Computed values

rutile vanadium dioxide [P4$_2$/mnm], (001)-oriented surface, thickness t = 4.3 Å; DFT-PBE; WF 4.9 eV; vs lab value: VO2 (P21/c): work function = 4.81 eV
AlAs, (001) film, about 8 Å thick, with B for the outermost Al; DFT-PBEsol; WF 5.4 eV
hexagonal hafnium nitride [P6$_3$/mmc], (10$\bar{1}$0)-oriented surface, thickness t = 10.9 Å; DFT-PBE; WF 3.8 eV; vs lab value: HfN (Fm-3m): work function = 3.7 eV
nickel monoaluminide, (110)-cut slab, ~14 Å thick, outermost Al replaced by Ti; DFT (LDA); WF 4.0 eV
Ru2Al3 [I4/mmm], (001) surface, 7.2 Å film; DFT (LDA); WF 3.6 eV
La2Au2SnAs [P-6m2], (11-20) surface, 4.7 Å film; DFT-PBEsol; WF 3.8 eV
orthorhombic Ag$_2$PdO$_2$ [Immm], (010)-oriented surface, thickness t = 9.1 Å; DFT-r2SCAN; WF 4.9 eV
B33 ZrNi [Cmcm], (110)-oriented surface, thickness t = 6.3 Å; DFT-PBE; WF 3.0 eV
tetragonal SrCo$_2$As$_2$ [I4/mmm], (101)-oriented surface, thickness t = 11.3 Å; DFT-PBE; WF 4.2 eV
Ti2SiGe [P-6m2], (010) surface, 5.2 Å film; DFT-PBE; WF 3.5 eV
orthorhombic WMn$_2$B$_4$ [Immm], (010)-oriented surface, thickness t = 7.7 Å; DFT-r2SCAN; WF 5.0 eV
hexagonal palladium silicide, (10$\bar{1}$0)-oriented surface, thickness t = 22.4 Å; DFT-r2SCAN; WF 4.7 eV; vs lab value: Pd2Si (P-62m): work function = 5.1 eV (approximate mid-value of reported values)
TaWTeS3, sheet; DFT-r2SCAN (remark: doubtful); WF 5.2 eV
orthorhombic ordered Hf$_{0.5}$Ti$_{0.5}$Si [Pmn2$_1$], (100)-oriented surface, thickness t = 5.5 Å; DFT-PBEsol; WF 4.0 eV
Pd2HgCoO4 [C2/m], (100) surface, 17.7 Å film; DFT (LDA); WF 4.5 eV
rhombohedral ordered Zr$_{0.5}$Ti$_{0.5}$Ge [R$\bar{3}$m], (11$\bar{2}$0)-oriented surface, thickness t = 5.7 Å; DFT-PBE; WF 4.3 eV